First-principles data

hydroxylated monoclinic HfO2(-111) surface (2.3 terminal OH/nm², 2.3 bridging OH/nm²), C atom (bonded to H, 2 C and Hf; one of 5 alike) of intact adsorbed HfCp(NMe2)3, coverage 0.76 per nm² by PBEsol ΔSCF on r2SCAN+rVV10 geometries (remark: its lab check passed, but had no case like this) → C 1s core-electron binding energy (CEBE) from the adsorbate-free substrate's vacuum level on a scale anchored to one measured line 290.00 eV
β-Si3N4(0001) with 6.0 NH2 and 6.0 NH per nm², C atom (in C6H18HfN3; bonded to 2 H, N and C; one of 2 alike) of the adsorbed product of the step N-Hf(NEtMe)3* + NH3 → N-Hf(NH2)(NEtMe)2* + HNEtMe (earlier: Hf(NEtMe)4 binds at N-H and loses NEtMe as HNEtMe), coverage 0.67 per nm² by r2SCAN ΔSCF on r2SCAN+rVV10 geometries (remark: its lab check passed, but had no case like this; the product may have lower forms) → C 1s core-electron binding energy (CEBE) from the adsorbate-free substrate's vacuum level on a scale anchored to one measured line 289.17 eV
a-SiO2 (4.1 Si-CH3/nm²), C atom (in a molecule with no bond to the surface; bonded to 3 H and C; 1.5 Å above the adsorbate-free surface's top heavy atom) of intact adsorbed (3-aminopropyl)triethoxysilane, coverage 0.69 per nm² by r2SCAN ΔSCF on r2SCAN+rVV10 geometries (remark: its lab check passed, but had no case like this; one small patch, and a learned potential made the glass) → C 1s core-electron binding energy (CEBE) from the adsorbate-free substrate's vacuum level on a scale anchored to one measured line 289.61 eV
bare Mo(110), C atom (bonded to 3 H and Si; one of 3 alike) of intact adsorbed SiMe3Cl, coverage 0.89 per nm² by PBEsol ΔSCF on r2SCAN+rVV10 geometries (remark: its lab check passed, but had no case like this; at best metastable, as a reacted form is lower) → BE(C 1s) relative to the Fermi edge with single-line experimental calibration 284.40 eV
gaseous diethoxy(methyl)silane (SiHMe(OEt)2), C atom (bonded to 3 H and C; one of 2 alike), isolated molecule by HSE06 ΔSCF on r2SCAN+rVV10 geometries → vacuum-referenced C 1s core-level binding energy calibrated against one experimental peak 290.63 eV, XPS chemical shift of C 1s vs. C bonded to 4 H in CH4(g) -0.21 eV
Ru(0001), with a quarter layer of O in hcp hollows (2×2), C atom (bonded to 2 H, O and C) of intact adsorbed BuOH, coverage 0.99 per nm² by PBEsol ΔSCF on r2SCAN+rVV10 geometries (remark: its lab check passed, but had no case like this) → BE(C 1s) relative to the Fermi edge with single-line experimental calibration 286.08 eV
bixbyite-phase Y2O3(111) after hydroxylation, with 3.1 OH/nm² in bridging positions, C atom (in C6H6N; bonded to H and 2 C; C-C 1.39 to 1.40 Å) of the adsorbed product of the step OH* + aniline → NHPh* + H2O, coverage 0.52 per nm² by r2SCAN ΔSCF on r2SCAN+rVV10 geometries (remark: its lab check passed, but had no case like this; the product may have lower forms) → C 1s core-electron binding energy (CEBE) from the adsorbate-free substrate's vacuum level on a scale anchored to one measured line 288.39 eV
clean (110)-oriented RuAl surface, C atom (in CO; bonded to O, and to Ru of the surface; one of 2 alike) of reacted dicobalt hexacarbonyl tert-butylacetylene (split into C10H9Co2O4 (on Al and Ru), 2 × CO (on Ru) and H (on Ru)), coverage 1.00 per nm² by PBEsol ΔSCF on r2SCAN+rVV10 geometries (remark: its lab check passed, but had no case like this; other products may be lower) → BE(C 1s) relative to the Fermi edge with single-line experimental calibration 285.78 eV
bare, unpassivated (0001) surface of the α polymorph of Al2O3, C atom (bonded to 2 H, O and C) of intact adsorbed EtOH, coverage 0.73 per nm² by PBEsol ΔSCF on r2SCAN+rVV10 geometries → C 1s core-electron binding energy (CEBE) from the adsorbate-free substrate's vacuum level on a scale anchored to one measured line 292.51 eV
Si(100)-(2×1) with the dangling bond of every dimer atom saturated by one H, C atom (in CH3Zn; bonded to 3 H and Zn) of reacted ZnMe2 (split into CH3Zn (on Si) and CH3 (on Si)), coverage 0.85 per nm² by HSE06 ΔSCF on r2SCAN+rVV10 geometries (remark: its lab check passed, but had no case like this; other products may be lower; a charge-transfer final state, so the main line may lie higher) → C 1s core-electron binding energy (CEBE) from the adsorbate-free substrate's vacuum level on a scale anchored to one measured line 288.54 eV
amorphous InGaZnO4 with a surface OH density of 6.9 nm⁻², C atom (in CH3Al; bonded to 3 H and Al) of the adsorbed product of the step O-H* + O-AlMe2* → (O)2AlMe* + CH4 (earlier: AlMe3 monomer binds at O-H and loses Me as CH4), coverage 0.86 per nm² by PBEsol ΔSCF on r2SCAN+rVV10 geometries (remark: its lab check passed, but had no case like this; one small patch, and a learned potential made the glass; the surface is metastable, as it has a lower form; the product may have lower forms) → C 1s core-electron binding energy (CEBE) from the adsorbate-free substrate's vacuum level on a scale anchored to one measured line 287.97 eV
gaseous tetramethoxysilane (Si(OMe)4), C atom (bonded to 3 H and O; one of 4 alike), isolated molecule by PBEsol ΔSCF on r2SCAN+rVV10 geometries → vacuum-referenced C 1s core-level binding energy calibrated against one experimental peak 292.19 eV, XPS chemical shift of C 1s vs. C bonded to 4 H in CH4(g) 1.35 eV
bare NiAl(110), C atom (bonded to 3 H and Si; one of 3 alike) of intact adsorbed SiHMe3, coverage 1.08 per nm² by RPBE ΔSCF on r2SCAN+rVV10 geometries (remark: its lab check passed, but had no case like this; the hole is probably overscreened in this small cell) → BE(C 1s) relative to the Fermi edge with single-line experimental calibration 284.51 eV
clean W(110), C atom (bonded to 2 H and 2 C; one of 2 alike) of intact adsorbed 3-hexyne, coverage 0.88 per nm² by RPBE ΔSCF on r2SCAN+rVV10 geometries (remark: its lab check passed, but had no case like this) → BE(C 1s) relative to the Fermi edge with single-line experimental calibration 284.87 eV
bare 4H-SiC(11-20), surface C atom (bonded to 3 Si; level with the surface's top heavy atom; one of 8 alike) by HSE06 ΔSCF on r2SCAN+rVV10 geometries → vacuum-referenced C 1s core-level binding energy calibrated against one experimental peak 287.33 eV, C 1s BE shift from the substrate signal -0.56 eV
CoSi2(111) without adsorbates, its outer trilayer consisting of one Co plane between two Si planes, C atom (bonded to 2 O and C, and to Si of the surface) of intact adsorbed CF3COOH, coverage 0.91 per nm² by RPBE ΔSCF on r2SCAN+rVV10 geometries (remark: its lab check passed, but had no case like this; at best metastable, as a reacted form is lower) → BE(C 1s) relative to the Fermi edge with single-line experimental calibration 287.11 eV
gaseous trimethyl(trimethylphosphine)gold (AuMe3(PMe3)), C atom (bonded to 3 H and P; one of 3 alike), isolated molecule by HSE06 ΔSCF on r2SCAN+rVV10 geometries (remark: its lab check passed, but lacked some of these elements) → vacuum-referenced C 1s core-level binding energy calibrated against one experimental peak 290.85 eV, XPS chemical shift of C 1s vs. C bonded to 4 H in CH4(g) 0.01 eV
clean Rh(111), C atom (in CHO2; bonded to 2 O, and to Rh of the surface) of reacted HCOOH (split into CHO2 (on Rh) and H (on Rh)), coverage 1.01 per nm² by r2SCAN ΔSCF on r2SCAN+rVV10 geometries (remark: other products may be lower) → BE(C 1s) relative to the Fermi edge with single-line experimental calibration 286.85 eV
clean Ir(111), C atom (bonded to H and 2 C, and to Ir of the surface; C-C 1.49 to 1.51 Å, C-surface Ir 2.08 Å; one of 2 alike) of intact adsorbed CoCp2, coverage 0.98 per nm² by PBEsol ΔSCF on r2SCAN+rVV10 geometries (remark: its lab check passed, but had no case like this; partly dissociated, with a bond stretched by over 18%) → BE(C 1s) relative to the Fermi edge with single-line experimental calibration 283.83 eV
clean Co(0001), C atom (in C3H9Si; bonded to 3 H and Si; one of 3 alike) of reacted SiHMe3 (split into C3H9Si (on Co) and H (on Co)), coverage 1.19 per nm² by r2SCAN ΔSCF on r2SCAN+rVV10 geometries (remark: its lab check passed, but had no case like this; other products may be lower) → BE(C 1s) relative to the Fermi edge with single-line experimental calibration 283.40 eV
clean (010)-oriented NiSi surface (Pnma convention, b shorter than a and c), C atom (in CF; bonded to F, and to 2 Si and Ni of the surface) of reacted CF2 (split into CF (on Ni and Si) and F (on Si)), coverage 0.89 per nm² by RPBE ΔSCF on r2SCAN+rVV10 geometries (remark: its lab check passed, but had no case like this; the thin slab distorts; the surface is metastable, as it has a lower form; other products may be lower) → BE(C 1s) relative to the Fermi edge with single-line experimental calibration 284.35 eV
gaseous butanethiol (BuSH), C atom (bonded to 2 H and 2 C; the lower in binding energy of 2 such), isolated molecule by r2SCAN ΔSCF on r2SCAN+rVV10 geometries → vacuum-referenced C 1s core-level binding energy calibrated against one experimental peak 290.65 eV, XPS chemical shift of C 1s vs. C bonded to 4 H in CH4(g) -0.20 eV, initial-state part of BE(C 1s) − BE(1s of C bonded to 4 H in CH4 gas) 0.69 eV, final-state term of ΔBE(C 1s) vs. gas-phase CH4 (reference C bonded to 4 H) -0.89 eV
clean (100)-oriented TiN surface, C atom (bonded to 3 H and C) of intact adsorbed acetic acid, coverage 0.86 per nm² by r2SCAN ΔSCF on r2SCAN+rVV10 geometries (remark: its lab check passed, but had no case like this; the hole is probably overscreened in this small cell; a charge-transfer final state, so the main line may lie higher) → BE(C 1s) relative to the Fermi edge with single-line experimental calibration 286.98 eV